trigonal HfCuZn intermetallic (P31m) was studied in HSE, where its density of states N(E) averaged over approximately EF ± 0.4 eV equals 0.472 states/eV per atom.